Na3Pt2B in P4/mbm; DFT (r2SCAN); theoretical density: 4.91 g/cm³; formation energy with respect to competing phases: 89 meV per atom; cohesive energy of the solid: 3.73 eV/atom; density of states at the Fermi level: 0.31 per eV per atom
TaI2ClF6 in Cc; rev-vdW-DF2; magnetization M: 0.00 Bohr magnetons per atom